DFT results

GGA-PBEsol run on Co3 Y1 (R-3m), [0001] axis strained uniaxially by +0.8% finished: calculated band gap = 0.00 eV
HSE run on Mo1 S2 Te2 Zr1 (P-6m2), constrained to the TiMoS2Te2 lattice finished: calculated band gap = 0.00 eV
HSE run on Al4CO4 (Cmc21) finished: calculated band gap = 5.22 eV
r2SCAN+rVV10 run on Sn3Si5C6Ge2 (P3m1), +0.8% biaxial strain in the (0001) plane finished: volume = 15.1 Å³ per atom
MS2 run on Ge1 Rh2 Si1 Sr2 (P4mm), (001)-plane biaxial strain: -3% finished: density of states within about 0.2 eV of the Fermi level = 0.505 states/eV per atom
DFT-LDA run on 1T-chromium disulfide finished: density of states within about 0.4 eV of the Fermi level = 0.673 states/eV per atom, spin polarisation near the Fermi level = 76.36 %, largest spin moment on one atom = 2.339 μB
LDA (VWN) run on Bi2 Cl1 Gd1 O4 (P4/mmm), (001)-plane biaxial strain: -1% finished: net magnetic moment = 0.88 μB per atom
HSE run on Au2HfS2Se (C2/m) finished: calculated band gap = 0.98 eV
HSE12s run on Cs2 F6 Fe1 (P-3m1), ferromagnetic (10-10) planes stacked antiferromagnetically finished: net magnetic moment = 0.11 μB per atom
r²SCAN run on S2 Se2 Sn5 Te1 (C2/m) finished: volume = 27.5 Å³ per atom
HSEsol run on Ca1 Ge1 Li2 (Fm-3m) finished: volume = 17.5 Å³ per atom
DFT-LDA run on Fe3 Hf4 Mn1 (P4/mmm), at 2 gigapascals finished: net magnetic moment = 0.00 μB per atom